At the DD-PBE0 on HSE06 geometries level, Al on Ga's site next to Li on Ga's site in wurtzite GaN (P63mc) (charge 0, spin 1, about C1 symmetry, nucleus: Ga with 4 N at 1.92 to 1.96 Å, 1.96 Å from the atom with the most spin) shows a ⁶⁹Ga quadrupolar coupling constant CQ of 14.8 MHz and an integrated spin magnetization in the atom's Voronoi volume of -0.004 electrons.